DFT results

Formula  Symmetry  Method  Result
Ba<sub>2</sub>IrPdIn<sub>4</sub>  Amm2  r2SCAN meta-GGA  interband imaginary permittivity ε″ at 3 eV 10; interband imaginary permittivity ε″ at 5 eV 4.6
Zr4Bi2Sb  I-42d  r2SCAN meta-GGA  interband imaginary permittivity ε″ at 0.5 eV 77; interband imaginary permittivity ε″ at 0.75 eV 48; interband imaginary permittivity ε″ at 1 eV 27; interband imaginary permittivity ε″ at 1.25 eV 23; interband imaginary permittivity ε″ at 1.5 eV 20; interband imaginary permittivity ε″ at 2 eV 13
BaNiHfS<sub>3</sub>  Cmcm  r2SCAN meta-GGA  interband imaginary permittivity ε″ at 3 eV 5.7; interband imaginary permittivity ε″ at 5 eV 4.9
BaCa<sub>2</sub>MgZn<sub>4</sub>  R-3m  r2SCAN meta-GGA  interband imaginary permittivity ε″ at 3 eV 6.1; interband imaginary permittivity ε″ at 5 eV 3.0
Ba<sub>3</sub>Cu<sub>3</sub>Ga<sub>8</sub>  Immm  r2SCAN meta-GGA  interband imaginary permittivity ε″ at 0.5 eV 52; interband imaginary permittivity ε″ at 0.75 eV 39; interband imaginary permittivity ε″ at 1 eV 32; interband imaginary permittivity ε″ at 1.25 eV 29; interband imaginary permittivity ε″ at 1.5 eV 28; interband imaginary permittivity ε″ at 2 eV 24
NdMo<sub>6</sub>Se<sub>8</sub>  R-3  r2SCAN meta-GGA  interband imaginary permittivity ε″ at 3 eV 13; interband imaginary permittivity ε″ at 5 eV 13
NiCuZn<sub>2</sub>  P4/mmm  r2SCAN meta-GGA  interband imaginary permittivity ε″ at 3 eV 14; interband imaginary permittivity ε″ at 5 eV 8.0
Pd<sub>2</sub>Pt<sub>6</sub>In  P4<sub>2</sub>/mnm  r2SCAN meta-GGA  interband imaginary permittivity ε″ at 0.5 eV 154; interband imaginary permittivity ε″ at 0.75 eV 79; interband imaginary permittivity ε″ at 1 eV 50; interband imaginary permittivity ε″ at 1.25 eV 35; interband imaginary permittivity ε″ at 1.5 eV 29; interband imaginary permittivity ε″ at 2 eV 19
Ti6PdPt  Pm-3  r2SCAN meta-GGA  interband imaginary permittivity ε″ at 0.5 eV 71; interband imaginary permittivity ε″ at 0.75 eV 66; interband imaginary permittivity ε″ at 1 eV 55; interband imaginary permittivity ε″ at 1.25 eV 51; interband imaginary permittivity ε″ at 1.5 eV 42; interband imaginary permittivity ε″ at 2 eV 22
WMnAl2  P4mm  r2SCAN meta-GGA  interband imaginary permittivity ε″ at 3 eV 29; interband imaginary permittivity ε″ at 5 eV 13
YScMo<sub>2</sub>C<sub>3</sub>  Cm  r2SCAN meta-GGA  interband imaginary permittivity ε″ at 3 eV 13; interband imaginary permittivity ε″ at 5 eV 10
MoZn<sub>3</sub>  Pm-3m  r2SCAN meta-GGA  interband imaginary permittivity ε″ at 3 eV 20; interband imaginary permittivity ε″ at 5 eV 18
Ca<sub>3</sub>Rh<sub>2</sub>As<sub>4</sub>  C2/m  r2SCAN meta-GGA  interband imaginary permittivity ε″ at 0.5 eV 39; interband imaginary permittivity ε″ at 0.75 eV 34; interband imaginary permittivity ε″ at 1 eV 29; interband imaginary permittivity ε″ at 1.25 eV 23; interband imaginary permittivity ε″ at 1.5 eV 20; interband imaginary permittivity ε″ at 2 eV 14
Ta4AuZnC2  P-6m2  r2SCAN meta-GGA  interband imaginary permittivity ε″ at 3 eV 15; interband imaginary permittivity ε″ at 5 eV 7.9
Ba2Pd3InSb4  P-4m2  r2SCAN+rVV10  interband imaginary permittivity ε″ at 0.5 eV 75; interband imaginary permittivity ε″ at 0.75 eV 34; interband imaginary permittivity ε″ at 1 eV 20; interband imaginary permittivity ε″ at 1.25 eV 14; interband imaginary permittivity ε″ at 1.5 eV 11; interband imaginary permittivity ε″ at 2 eV 11
ScNbCo  C2/m  r2SCAN meta-GGA  interband imaginary permittivity ε″ at 3 eV 20; interband imaginary permittivity ε″ at 5 eV 10
Y3Pt3Al  Cmcm  r2SCAN meta-GGA  interband imaginary permittivity ε″ at 0.5 eV 80; interband imaginary permittivity ε″ at 0.75 eV 68; interband imaginary permittivity ε″ at 1 eV 40; interband imaginary permittivity ε″ at 1.25 eV 26; interband imaginary permittivity ε″ at 1.5 eV 20; interband imaginary permittivity ε″ at 2 eV 15
ScTiCoNi  F-43m  r2SCAN meta-GGA  interband imaginary permittivity ε″ at 0.5 eV 45; interband imaginary permittivity ε″ at 0.75 eV 25; interband imaginary permittivity ε″ at 1 eV 20; interband imaginary permittivity ε″ at 1.25 eV 20; interband imaginary permittivity ε″ at 1.5 eV 23; interband imaginary permittivity ε″ at 2 eV 17
Ti<sub>5</sub>Si<sub>2</sub>P  I4/mcm  r2SCAN meta-GGA  interband imaginary permittivity ε″ at 3 eV 13; interband imaginary permittivity ε″ at 5 eV 9.0
Zr4In2CP  P-3m1  r2SCAN meta-GGA  interband imaginary permittivity ε″ at 0.5 eV 32; interband imaginary permittivity ε″ at 0.75 eV 33; interband imaginary permittivity ε″ at 1 eV 30; interband imaginary permittivity ε″ at 1.25 eV 28; interband imaginary permittivity ε″ at 1.5 eV 26; interband imaginary permittivity ε″ at 2 eV 18
Sc<sub>3</sub>Cu<sub>4</sub>Ga<sub>4</sub>  Immm  r2SCAN meta-GGA  interband imaginary permittivity ε″ at 0.5 eV 81; interband imaginary permittivity ε″ at 0.75 eV 45; interband imaginary permittivity ε″ at 1 eV 25; interband imaginary permittivity ε″ at 1.25 eV 23; interband imaginary permittivity ε″ at 1.5 eV 20; interband imaginary permittivity ε″ at 2 eV 17
La5Co2B6  R-3m  r2SCAN meta-GGA  interband imaginary permittivity ε″ at 0.5 eV 32; interband imaginary permittivity ε″ at 0.75 eV 24; interband imaginary permittivity ε″ at 1 eV 20; interband imaginary permittivity ε″ at 1.25 eV 21; interband imaginary permittivity ε″ at 1.5 eV 26; interband imaginary permittivity ε″ at 2 eV 30
Ca<sub>2</sub>ScZrBi<sub>4</sub>  P2/m  r2SCAN+rVV10  interband imaginary permittivity ε″ at 0.5 eV 15; interband imaginary permittivity ε″ at 0.75 eV 17; interband imaginary permittivity ε″ at 1 eV 22; interband imaginary permittivity ε″ at 1.25 eV 19; interband imaginary permittivity ε″ at 1.5 eV 16; interband imaginary permittivity ε″ at 2 eV 8.9
Sc<sub>3</sub>HfAu<sub>4</sub>  R-3m  r2SCAN meta-GGA  interband imaginary permittivity ε″ at 0.5 eV 60; interband imaginary permittivity ε″ at 0.75 eV 33; interband imaginary permittivity ε″ at 1 eV 14; interband imaginary permittivity ε″ at 1.25 eV 8.5; interband imaginary permittivity ε″ at 1.5 eV 7.8; interband imaginary permittivity ε″ at 2 eV 6.7
La2NiCu3Sb4  P-4m2  r2SCAN meta-GGA  interband imaginary permittivity ε″ at 3 eV 13; interband imaginary permittivity ε″ at 5 eV 8.2
SrRh<sub>2</sub>GeP  I4mm  r2SCAN meta-GGA  interband imaginary permittivity ε″ at 3 eV 9.0; interband imaginary permittivity ε″ at 5 eV 6.2
SrIrIn<sub>5</sub>  P4/mmm  r2SCAN meta-GGA  interband imaginary permittivity ε″ at 3 eV 10; interband imaginary permittivity ε″ at 5 eV 6.1
Ba<sub>2</sub>ZnIn<sub>3</sub>Ga<sub>4</sub>  P-4m2  r2SCAN meta-GGA  interband imaginary permittivity ε″ at 0.5 eV 56; interband imaginary permittivity ε″ at 0.75 eV 31; interband imaginary permittivity ε″ at 1 eV 21; interband imaginary permittivity ε″ at 1.25 eV 20; interband imaginary permittivity ε″ at 1.5 eV 24; interband imaginary permittivity ε″ at 2 eV 25
LaFe<sub>2</sub>Si  R-3m  r2SCAN meta-GGA  interband imaginary permittivity ε″ at 3 eV 11; interband imaginary permittivity ε″ at 5 eV 6.2
AgIn<sub>12</sub>Bi<sub>3</sub>  P4/mmm  r2SCAN meta-GGA  interband imaginary permittivity ε″ at 3 eV 8.8; interband imaginary permittivity ε″ at 5 eV 2.1
CaGaSi  P6<sub>3</sub>/mmc  r2SCAN meta-GGA  interband imaginary permittivity ε″ at 0.5 eV 25; interband imaginary permittivity ε″ at 0.75 eV 14; interband imaginary permittivity ε″ at 1 eV 9.7; interband imaginary permittivity ε″ at 1.25 eV 9.9; interband imaginary permittivity ε″ at 1.5 eV 6.6; interband imaginary permittivity ε″ at 2 eV 5.7
Ag<sub>5</sub>ZnGa  P4/mmm  r2SCAN meta-GGA  interband imaginary permittivity ε″ at 3 eV 3.3; interband imaginary permittivity ε″ at 5 eV 4.0